[vdW-DF3-opt1] AgInTiS₃, (010) slab, thickness: approx. 8 Å, indexing: ordered cell, substitution: Hg for outermost In: work function = 5.17 eV
[GGA-PBEsol] Y4AlCl5 (C2/m), (010) surface, 5.6 Å film: surface energy = 0.71 J/m²
[r²SCAN] HfTaGe (P4/nmm, #129), (001) surface, slab thickness = 7.4 Å: work function = 3.03 eV
[r²SCAN] BaLaAgS₃ (P2₁/m, #11): volume = 25.5 Å³ per atom
[HSE12s] In₂Al₅P₃As₄ (R3m, #160): calculated widest gap near the Fermi level = 1.897 eV, calculated gap between filled and empty levels = 1.897 eV
[DFT-LDA] Ir₂Pt (Cmcm, #63): density of states within about 0.2 eV of the Fermi level = 1.187 states/eV per atom
[DFT-LDA] MoTe2 (P-6m2), sheet, 3 layers (remark: doubtful): ionization potential = 5.05 eV [measured: MoTe2 (P63/mmc): ionisation energy = 4.9 eV ((0001) face, photoemission)]
[HSE] MoPd₆Al (P4/mmm, #123), lead substitutional on molybdenum, site fraction 1/4: density of states within about 0.4 eV of the Fermi level = 0.278 states/eV per atom, spin polarisation near the Fermi level = 24.79 %, net spin moment of the cell = 4.29 μB, largest spin moment on one atom = 1.814 μB